PET-MAD-S 1.6 (machine-learned potential) gives Na2SnSrTe4 (space group I-42m, #121) a formation energy of -1.03 eV/atom.
r²SCAN+SOC predicts that Ba2NbO6Zr (space group Fm-3m, #225) (at 6 GPa) has a volume of 13.9 Å³/atom.
DFT-PBEsol gives MgGeP2 (space group I-42d) (+2% biaxial strain in the (100) plane) a theoretical smallest direct gap of 1.413 eV. Measurements on unstrained MgGeP2 (sphalerite, F-43m) find a band gap of 2.0 eV.
SevenNet-0+D3(BJ) (machine-learned potential) gives H2INa (space group P21/m, #11) a formation energy of -0.75 eV/atom.
DFT (r2SCAN) predicts that SSe2TeZn4 (space group P-4m2, #115) has a volume of 23.3 Å³/atom.
DFT (LDA) predicts that Mg2PbSSe2 (space group C2/m, #12) has a volume of 21.3 Å³/atom.
DFT (r2SCAN) predicts that NbSi3C4 (space group P3m1) has a formation energy of -0.14 eV/atom.
hybrid DFT (HSE06) gives LaO2 (space group C2/m, #12) (remark: without LO-TO splitting) a highest zone-center phonon of 944 cm-1.